| Compound | Case | Method | Remark | Result |
|---|---|---|---|---|
| a free-standing (100) film of 6 cation layers cut from monoclinic (P21/c) Hf0.5Zr0.5O2 | Hf and Zr in alternate planes, with 2 HF taken up on each face per 27 Å² cell | PBEsol on r²SCAN+rVV10 geometries | not checked against measurements | surface energy (mean of both faces, relative to the crystal and free HF at 0 K) -0.7 J/m²; energy relative to the bulk monoclinic (P21/c) phase and free HF at 0 K -213.1 meV per cation; energy change from the bare film (per HF taken up, negative if favorable) -2.092 eV |
| slab model of the antipolar orthorhombic Pbca HfO2 (210) surface (free-standing, 12 cation layers) | clean slab, indexed to a 10.0 × 5.2 × 5.0 Å bulk cell | PBEsol on r²SCAN+rVV10 geometries | not checked against measurements | surface energy (mean of both faces) 1.7 J/m²; energy relative to the bulk monoclinic (P21/c) phase 357.2 meV per cation; energy of the crystal that it was cut from relative to the bulk monoclinic (P21/c) phase 42.3 meV per cation; magnitude of the difference between its faces' vacuum levels 0.00 eV |
| substrate-free ZrO2 film 8 cation layers thick, cut parallel to the (110) plane of the monoclinic P21/c crystal | uncapped, lattice free to relax in plane, pre-relaxation areas | one-shot HSE06 on r²SCAN+rVV10 orbitals and geometries | not checked against measurements | surface energy (mean of both faces) 1.3 J/m²; energy relative to the bulk monoclinic (P21/c) phase 400.9 meV per cation |